Calculated properties

We ran PBEsol ΔSCF on r2SCAN geometries on S on N's site next to Zn on Al's site in wurtzite AlN [P63mc] (charge 0, atom: S with 3 Al at 2.18 to 2.23 Å and 1 Zn at 2.25 Å, part of the defect) (remark: such values missed their lab check, which had only other elements) and found that its core-level S 2p binding-energy shift (relative to S on N's site at charge +1) is -0.81 eV. When the S–Si complex (S(As)–Si(Ga)) in gallium arsenide (charge 0, atom: S with 3 Ga at 2.34 to 2.35 Å, part of the defect) is calculated with PBEsol ΔSCF on r2SCAN geometries (remark: such values missed their lab check, which had only other elements; one k-point can split like atoms by about 0.3 eV), the core-level S 2p binding-energy shift (relative to S on As's site at charge +1) is -1.07 eV. We ran HSE06 ΔSCF on r2SCAN geometries on the P–S complex (P(Ge)–S(Ge)) in germanium (at the measured lattice, charge +1, atom: S with 3 Ge at 2.37 Å, part of the defect) (remark: such values missed their lab check, which had only other elements; one k-point can split like atoms by about 0.3 eV) and found that its core-level S 2p binding-energy shift (relative to S on Ge's site at charge 0) is 0.25 eV.